Computed values

Task: estimate the r2SCAN with HSE06 band edges result for an Au vacancy (V_Au) in monoclinic Au2Se4O11 [C2/c] (4c site (0.25, 0.25, 0), in equilibrium with the host's decomposition products) (remark: further charges may be stable).
Answer: formation energy with Fermi level in mid gap 3.76 eV

Task: estimate the r2SCAN+rVV10 with HSE06 band edges result for F on the S site (F_S) in monoclinic ScBiS3 [P21/m] (crystallographic site 2e at (0.52, 0.25, 0.36), synthesis conditions most favoring the defect).
Answer: formation energy with Fermi level in mid gap 0.68 eV

Q: What does r2SCAN+rVV10 with HSE06 band edges give for N on Te's site in Cu2ZrTe3 [C2/m] (site 4i at 0.08 0 0.82, in the growth that favours it most)?
A: The formation energy with Fermi level in mid gap is 1.41 eV.

Task: estimate the r2SCAN+rVV10 with HSE06 band edges result for an interstitial H atom (H_i) in monoclinic GaCuTeSe [Cc] (growth conditions giving the lowest defect formation energy) (remark: further charges may be stable).
Answer: formation energy with Fermi level in mid gap 2.01 eV